DFT results

We ran harmonic transition-state theory on rev-vdW-DF2 on *AlH3 → *AlH2 + *H on RuAl(100) (Al-terminated) (remark: this method missed its lab check on barriers) and found that its log10 k_f(200 °C) in s⁻¹ is 4.9, its log10 k_f(300 °C) in s⁻¹ is 6.3, its log10 k_f(400 °C) in s⁻¹ is 7.3, its log10 of the reverse reaction rate per site in s⁻¹ at unit coverages and 300 °C is 9.1 and its log10 of the reactive uptake coefficient per gas-surface collision at T = 300 °C is 0.0.

We ran r2SCAN on La-doped tetragonal (P42/nmc) ZrO2 with La on 6.25% of cation sites and compensating vacancies on 1.56% of O sites (Zr30La2O63 SQS supercell, one configuration, matched to the polar phase's (001) plane at -2% biaxial strain, own lowest-energy orientation) (remark: not checked against measurements; the tetragonal cell is distorted, and is tetragonal only on average) and found that its ε_∞ (mean) is 4.98.

When a Ga atom (bonded to 4 O at 1.81 to 1.86 Å) in InGaZnO4 (amorphous, low density, 4.75 g/cm³) (pristine, quenched model 3) is calculated with r2SCAN (remark: such values missed their lab check; a learned potential made the glass), the ⁷¹Ga quadrupole coupling constant (C_Q) is 11.4 MHz and the quadrupole asymmetry parameter η is 0.50.

We ran r2SCAN on Sc-doped wurtzite GaN with Sc on 41.7% of cation sites (film orientation (0001), -2% biaxial strain, single quasi-random Ga28Sc20N48 supercell, mono-domain) (remark: the same calculation in r2SCAN+rVV10 missed its lab check) and found that its piezoelectric charge constant d33,f of a clamped film, perpendicular to the film plane is 4.41 pm/V.

We ran harmonic transition-state theory on RPBE//rev-vdW-DF2 on on Ru(10-15), the step Ru(CH3C(CH)CHC(CH2)CH3)(a) → Ru(a) + CH3C(CH)CHC(CH2)CH3(a) (remark: the barrier may be far too high, as the path may not begin at the reactant's lowest pose) and found that its log10 k_f(200 °C) in s⁻¹ is -1.6, its log10 k_f(300 °C) in s⁻¹ is 1.0, its log10 k_f(400 °C) in s⁻¹ is 2.9 and its log10 of the reverse reaction rate per site in s⁻¹ at unit coverages and 300 °C is 6.7.

When SiH2SiH2* → 2 SiH2* on Si-terminated NiSi2(111) is calculated with harmonic transition-state theory on r2SCAN+rVV10//rev-vdW-DF2 (remark: the same calculation in rev-vdW-DF2 missed its lab check on barriers), the log10 k_f(200 °C) in s⁻¹ is -0.5, the log10 k_f(300 °C) in s⁻¹ is 1.8, the log10 k_f(400 °C) in s⁻¹ is 3.4 and the log10 of the reverse reaction rate per site in s⁻¹ at unit coverages and 300 °C is 5.5.

When a Si atom (bonded to 2 Cl, and to O of the surface) of intact adsorbed SiCl2 on OH-terminated amorphous SiO2 (4.1 OH nm⁻²) (adsorbed at a surface density of 0.69 × 10¹⁴ per cm²) is calculated with PBEsol ΔSCF on r2SCAN+rVV10 geometries (remark: its lab check passed, but had no case like this; one small patch, and a learned potential made the glass; the surface is metastable, as it has a lower form; at best metastable, as a reacted form is lower), the Si 2p3/2 binding energy (referenced to the vacuum level of the adsorbate-free surface, calibrated to one measured line) is 107.83 eV and the Si 2p3/2 relative binding energy (substrate line set to zero) is -0.76 eV.

We ran HSE06 on an O vacancy holding one H in amorphous In-Ga oxide (In:Ga = 1:1) (remark: a learned potential made the glass; not checked against measurements; leaves out levels buried in the valence band; some of its traps are shallow in r2SCAN, and may ionise in a larger cell) and found that its σ(occupied KS defect level) over sites, q = -1 is 0.47 eV.